Cs3Al2GaBi3H3 in R3 | HISS+SOC | m_e*: 0.06 mₑ
In₄GaP₄As in Imm2, no. 44 | DFT (r2SCAN) | m_e*: 0.08 mₑ
Ga3Al2P4Sb in Imm2 | hybrid DFT (HSE06) | m_e*: 0.22 mₑ
CsRb₂Cr₃Se₆ (cesium rubidium chromium selenide) in Cm, no. 8 | DFT (PBEsol) (remark: doubtful) | m_e*: 0.42 mₑ
MnNiS₂O₈ in P-3m1, no. 164 | HSEsol (remark: doubtful) | m_e*: 4.87 mₑ
BaScTe₃ (barium scandium telluride) in C2/m, no. 12 | hybrid DFT (HSE06) | m_e*: 0.52 mₑ
Ba6MoWO12 in R-3 | DFT (r2SCAN) | m_e*: 1.62 mₑ
SrZnBiH (strontium zinc bismuth hydride) in P3m1, no. 156 | DFT (LDA) | m_e*: 0.03 mₑ